With BEEF-vdW, we obtain for H2Hg2O3 (P-3m1) (on the lattice of H2Cd2O3) a DOS within ~0.2 eV of E_F of 0.284 states/eV per atom, an elastic constant C11 of 83.21 GPa, an elastic constant C12 of 57.59 GPa, an elastic constant C13 of 29.10 GPa, an elastic constant C33 of 59.72 GPa and an elastic constant C44 of -1.14 GPa. Calculations on CrRh4 (I4/m) (-2% biaxial strain in the (001) plane) with MS-B86bl yield a DOS within ~0.2 eV of E_F of 0.902 states/eV per atom, a DOS spin polarization near E_F of 28.03 % and a largest local spin magnetic moment μ_spin of 2.466 μB. Calculations on ZnAgSb (P63mc) with HSE06 hybrid DFT (remark: doubtful) yield a DOS within ~0.2 eV of E_F of 0.282 states/eV per atom. Calculations on Ti3Fe4Ga (P4/mmm) with mBEEF yield a DOS within ~0.2 eV of E_F of 0.362 states/eV per atom. With PBEsol+SOC, we obtain for CoNi2Ge (P4/mmm) a DOS within ~0.2 eV of E_F of 0.932 states/eV per atom, a largest local spin magnetic moment μ_spin of 0.626 μB and a max. abs. orbital moment on a single atom of 0.049 μB. Calculations on KScPb2O6 (P4/mmm) (at 6 GPa) with rSCAN yield a DOS within ~0.2 eV of E_F of 0.105 states/eV per atom. With DFT (PBEsol), we obtain for RbKIn2P2O (I4mm) a DOS within ~0.2 eV of E_F of 0.389 states/eV per atom. Calculations on NiAs-type PtSn (P63/mmc) (+0.75% biaxial strain in the (11-20) plane) with BEEF-vdW yield a DOS within ~0.2 eV of E_F of 0.427 states/eV per atom, a mean Fermi velocity ⟨v_F⟩ of 8.628 10⁵ m/s, a strain energy per atom of 1.102 meV atom⁻¹ and a mean in-plane normal stress in the tension-positive convention of 1.148 GPa. Calculations on CrPt6Cu (Fm-3m) with DFT-LDA yield a DOS within ~0.2 eV of E_F of 1.122 states/eV per atom, a DOS spin polarization near E_F of 21.76 % and a largest local spin magnetic moment μ_spin of 2.105 μB. Calculations on cubic LaTiO3 (Pm-3m) (at 4 GPa) with mBEEF yield a DOS within ~0.2 eV of E_F of 0.425 states/eV per atom. Calculations on Ti4N3O (Cmmm) (on the lattice of Ti4C3O) with MGGAC yield a DOS within ~0.2 eV of E_F of 0.397 states/eV per atom. With optB88-vdW, we obtain for Mo3Al (Fm-3m) (on the lattice of Fe3Al) a DOS within ~0.2 eV of E_F of 0.510 states/eV per atom and a mean Fermi velocity ⟨v_F⟩ of 6.403 10⁵ m/s. Calculations on Mo2Co3Si4 (Imm2) with r2SCAN meta-GGA yield a DOS within ~0.2 eV of E_F of 0.743 states/eV per atom. With r2SCAN+rVV10, we obtain for NiO2 (I41/amd) a DOS within ~0.2 eV of E_F of 0.532 states/eV per atom and an E − E(P-3m1) of 242.2 meV atom⁻¹. Calculations on EuPo (Fm-3m) with r2SCAN meta-GGA yield a DOS within ~0.2 eV of E_F of 1.446 states/eV per atom, a mean Fermi velocity ⟨v_F⟩ of 0.476 10⁵ m/s, a DOS spin polarization near E_F of 99.94 % and a largest local spin magnetic moment μ_spin of 6.587 μB. Calculations on Au2InBi (P4/mmm) (-2.25% uniaxial strain along [100]) with HSE06 hybrid DFT (remark: doubtful: the k-mesh, or the interpolation on it, may be too coarse) yield a DOS within ~0.2 eV of E_F of 0.416 states/eV per atom, a mean Fermi velocity ⟨v_F⟩ of 9.702 10⁵ m/s, a strain energy per atom of -2.341 meV atom⁻¹ and a uniaxial tensile stress (negative in compression) of 0.998 GPa. With DFT (PBEsol), we obtain for Ca5Au4Pb (P4/mmm) (remark: doubtful) a DOS within ~0.2 eV of E_F of 0.542 states/eV per atom. With WC, we obtain for ZrTaGa4 (P6/mmm) a DOS within ~0.2 eV of E_F of 0.820 states/eV per atom. Calculations on HfV2SSe5 (P3m1) with rev-vdW-DF2 yield a DOS within ~0.2 eV of E_F of 0.522 states/eV per atom, a DOS spin polarization near E_F of 54.82 % and a largest local spin magnetic moment μ_spin of 1.171 μB. Calculations on RuCu5 (P4/mmm) with BLYP yield a DOS within ~0.2 eV of E_F of 0.606 states/eV per atom. With DFT (PBEsol), we obtain for CrIr3 (P63/mmc) (+2.25% uniaxial strain along [0001]) a DOS within ~0.2 eV of E_F of 0.799 states/eV per atom, a DOS spin polarization near E_F of 31.97 %, a largest local spin magnetic moment μ_spin of 0.850 μB, a magneto-crystalline anisotropy energy per atom (positive values indicate an easy axis) of -0.093 meV atom⁻¹, a K_u of -1.097 MJ/m³ and an orbital moment m_orb of the most strongly magnetic element of 0.058 μB. Calculations on BaRh3Pb2 (P6/mmm) (on the lattice of BaRh3Sn2) with DFT (PBEsol) yield a DOS within ~0.2 eV of E_F of 0.366 states/eV per atom. With DFT-LDA, we obtain for TaP2 (P6/mmm) a DOS within ~0.2 eV of E_F of 0.623 states/eV per atom and a mean Fermi velocity ⟨v_F⟩ of 7.058 10⁵ m/s. With DFT-LDA, we obtain for PtIn2SnO6 (R3) (remark: doubtful: the average over energy may be far from the value at the Fermi level itself, and can even change the other way) a DOS within ~0.2 eV of E_F of 0.059 states/eV per atom.